First-principles data

Nb3HfTa4C4 (space group P1, triclinic) by DFT-HSE06 => calculated energy band gap 0.0 eV
In6NP2As3 (space group P3m1, trigonal), -1% equibiaxial strain in (0001) by PBEsol+D3(BJ) => calculated energy band gap 0.0 eV
NiPtMoTa (space group Pmmm, orthorhombic) by WC => calculated energy band gap 0.0 eV
PdSrO3 (space group P6_322, hexagonal) by DD-PBE0 => calculated energy band gap 3.7 eV
bismuthinite (bismuth sulfide) (space group Pnma, orthorhombic) by DSH => calculated energy band gap 2.0 eV; vs measured: band gap = 1.3 eV (direct)
AlSiS (space group R-3m) by r2SCAN+rVV10 => calculated energy band gap 1.1 eV
MoWSi4C6 (space group P3m1, trigonal) by DFT-r2SCAN => calculated energy band gap 0.0 eV
Sn3RhIr2Mg3 (space group P-62m, hexagonal) by DFT (LDA) => calculated energy band gap 0.0 eV
In7PAs6 (space group R3m, rhombohedral) by DFT-HSE06 => calculated energy band gap 0.5 eV
InAl5As3Bi3 (space group P3m1, trigonal) by HISS => calculated energy band gap 0.6 eV
Rh2Fe2Ba2As3P (space group C2, monoclinic) by DFT-HSE06 => calculated energy band gap 0.0 eV
TaLuS4 (space group P2/c, monoclinic) by DFT-HSE06 => calculated energy band gap 1.8 eV
Sr2Bi2O2Se3 (space group C2/m) by DFT-PBEsol => calculated energy band gap 1.1 eV
yttrium pyrogermanate (space group C2/m, monoclinic) by DFT-HSE06 => calculated energy band gap 5.9 eV
InRhIrTi (space group I-4m2, tetragonal) by vdW-DF3-opt2 => calculated energy band gap 0.0 eV
Ni7PdSi4 (space group I-42m) by mBEEF => calculated energy band gap 0.0 eV
ZnCuPt2 (space group Cmmm, orthorhombic) by HSE12s => calculated energy band gap 0.0 eV
ZnRh2Zr (space group Fm-3m, cubic) by HSEsol+SOC => calculated energy band gap 0.0 eV
InIr2Ti (space group I4/mmm, tetragonal), keeping the HfIr2In lattice by r2SCAN+SOC => calculated energy band gap 0.0 eV
SnZr2N (space group R3m, rhombohedral) by HSE12s => calculated energy band gap 0.0 eV
Cd5Mg2Se2Te5 (space group R3m, rhombohedral) by DFT-r2SCAN => calculated energy band gap 0.9 eV
CaPbHf2O6 (space group Imm2), on the lattice of SrPbHf2O6 by DD-r2SCANH => calculated energy band gap 5.1 eV
RbCl2 (space group I4/mmm, tetragonal) by evGW0@PBEsol => calculated energy band gap 6.4 eV
Cu4Hg4As3P (space group I4mm, tetragonal) by DFT-HSE06 => calculated energy band gap 0.0 eV